{"compound": "4H-SiC", "system": "interstitial C complexed with vanadium at the Si position, 4H polytype, charge +1, spin 1, on the quasi-cubic site of Si, about C3v symmetry, nucleus: C with 3 Si at 1.85 to 1.86 Å and 1 V at 1.97 Å, 1.97 Å from the atom with the most spin, mean of 3 alike", "method": "PBEsol on HSE06 geometries", "remark": "the ground state is unsure", "isotropic ¹³C hyperfine coupling constant [MHz]": 0.53, "¹³C anisotropic hyperfine parameter b (A∥ = a + 2b) [MHz]": 3.87, "site spin magnetisation (Voronoi-cell integration) [electrons]": 0.087}
{"compound": "cubic diamond (C)", "system": "substitutional Ni, charge -2, spin 1, about C3v symmetry, nucleus: C with 4 C at 1.54 to 1.55 Å, 2.96 Å from the atom with the most spin, mean of 3 alike", "method": "PBEsol on HSE06 geometries", "isotropic ¹³C hyperfine coupling constant [MHz]": 2.83, "¹³C anisotropic hyperfine parameter b (A∥ = a + 2b) [MHz]": 0.37, "site spin magnetisation (Voronoi-cell integration) [electrons]": 0.010}